DFT results

PBEsol on HSE06 geometries predicts that a Si substitutional on Ga neighboring a Ga vacancy in GaN (charge +1, spin 3/2, about C1 symmetry, nucleus: Ga with 4 N at 1.92 to 1.98 Å, 5.16 Å from the atom with the most spin) (remark: a state with opposed spins is lower; the ground state is unsure) has a quadrupole coupling eQVzz/h of ⁶⁹Ga of -12.5 MHz and a net spin on the atom (in its Voronoi cell) of -0.002 electrons.
r2SCAN on HSE06 geometries gives a Co substitutional on Ga in InGaZnO₄ in P2/m (Ga and Zn ordered in rows, charge 0, spin 2, about Cs symmetry, nucleus: Ga with 5 O at 1.88 to 2.10 Å, 3.08 Å from the atom with the most spin) a quadrupole coupling eQVzz/h of ⁶⁹Ga of 5.57 MHz and a net spin on the atom (in its Voronoi cell) of -0.002 electrons.